Calculated properties

| formula | symmetry | system | functional | result |
|---|---|---|---|---|
| Pt | #225 | adsorbed atomic S on the (111) surface, S in an hcp site at the close-packed B-type step (triangular microfacet) of unreconstructed vicinal (332), coordinated to 1 step-edge Pt and 2 terrace Pt, terrace width 12.8 Å, one S per 8.3 Å of step | GGA-PBEsol | vertical position with respect to the bulk-terminated step edge (positive upward) 1.56 Å; lateral distance from the unrelaxed step edge (positive towards the lower terrace) -1.64 Å; closest S-Pt contact 2.25 Å |
| Cu | #225 | adsorbed atomic S on the (100) surface, unreconstructed, with the step along [011], on the vicinal (9 -1 1) surface with terraces 11.4 Å wide, one S per 7.6 Å of step, with S at the step, bonded to 2 Cu of the step's foot, 2 Cu of the terrace and 1 Cu of the step's edge | GGA-PBEsol | vertical position with respect to the bulk-terminated step edge (positive upward) -0.30 Å; lateral distance from the unrelaxed step edge (positive towards the lower terrace) 2.52 Å; closest S-Cu contact 2.30 Å |
| Ru | #194 | solute Au on the (0001) surface, Au substituting for a step-edge Ru atom at the close-packed A step (square microfacet), one per 8.1 Å of step, unreconstructed vicinal (01-19) surface, alternating A and B steps, mean terrace width 10.5 Å | GGA-PBEsol | vertical position with respect to the bulk-terminated step edge (positive upward) 0.13 Å; lateral distance from the unrelaxed step edge (positive towards the lower terrace) -0.01 Å; closest Au-Ru contact 2.75 Å |
| Mo | Im-3m | solute Sn on the (110) surface, unreconstructed, with the step along [1-11], on the vicinal (5 4 -1) surface with terraces 11.5 Å wide, one Sn per 8.1 Å of step, with Sn attached to the step as an adatom | GGA-PBEsol | vertical position with respect to the bulk-terminated step edge (positive upward) 0.04 Å; lateral distance from the unrelaxed step edge (positive towards the lower terrace) 2.55 Å; closest Sn-Mo contact 2.80 Å |
| Ni | #225 | adsorbed atomic S on the (111) surface, S in an hcp site at the close-packed B-type step (triangular microfacet) of unreconstructed vicinal (332), coordinated to 1 step-edge Ni and 2 terrace Ni, terrace width 11.3 Å, one S per 7.3 Å of step | GGA-PBEsol | vertical position with respect to the bulk-terminated step edge (positive upward) 1.53 Å; lateral distance from the unrelaxed step edge (positive towards the lower terrace) -1.32 Å; closest S-Ni contact 2.10 Å |